According to the study of doping limits (r²SCAN+rVV10, against HSE06's band edges), GeSi5 (No. 5) has a p-type Fermi-level pinning energy above the valence-band maximum of -0.29 eV, an n-type Fermi-level pinning position below the conduction band edge of -1.05 eV and a higher of the two doping limits, each measured into the gap from its band edge of -0.29 eV. At the r2SCAN level, Li4Sr3CaGa3AlN8 (Pm) shows an E_f of -0.86 eV per atom.